Calculated properties

LAK on r²SCAN geometries gives a Zn atom (bonded to 3 O at 1.87 to 1.96 Å) in a-InGaZnO4 (low density, 5.24 g/cc) (sample 3, generated by quenching, no defect introduced) (remark: such values missed their lab check; a learned potential made the glass) a quadrupole coupling C_Q of ⁶⁷Zn of 47.0 MHz.